Computed values

orthorhombic Lu<sub>2</sub>NiSi<sub>6</sub> (Cmmm) by DFT-r2SCAN → volume 16.5 Å³ per atom
orthorhombic Ba<sub>3</sub>Y<sub>2</sub>MoO<sub>9</sub> (001) surface (Immm) by DFT-r2SCAN → surface energy 1.07 J/m²
hexagonal CsZr<sub>4</sub>N<sub>5</sub> (0001) surface (P6<sub>3</sub>/mmc) by r2SCAN+rVV10 → work function 2.28 eV
NiCuGe (P63/mmc) by DFT-r2SCAN → net magnetic moment 0.00 μB per atom
Tl8Al4Si2Te3Se11 (P1) by DFT-HSE06 → calculated band gap 1.87 eV
orthorhombic Mo<sub>3</sub>ZnSi<sub>5</sub> (Fdd2) by DFT-r2SCAN → volume 13.6 Å³ per atom
monoclinic BaCu<sub>8</sub>In<sub>7</sub>O<sub>15</sub>F (Cm) by DFT-HSE06 → net magnetic moment 0.00 μB per atom
trigonal Y<sub>2</sub>CI (P-3m1) by rev-vdW-DF2 → volume 25.2 Å³ per atom